monoclinic KSb (potassium antimonide) [P2_1/c, no. 14], (010) surface, film thickness 14.2 Å by PET-OMat-S (machine-learned potential) => surface formation energy 0.24 J/m^2